r2SCAN gives interstitial Ru in Si2CN4 (Aea2) (remark: the spin is unsure; a lower state may be missing) a Ru site-projected magnetic moment inside the PAW augmentation sphere, defect charge +3 of 0.79 Bohr magnetons, a Ru site-projected magnetic moment inside the PAW augmentation sphere, defect charge +1 of 0.73 Bohr magnetons and a Ru site-projected magnetic moment inside the PAW augmentation sphere, defect charge -3 of 0.59 Bohr magnetons.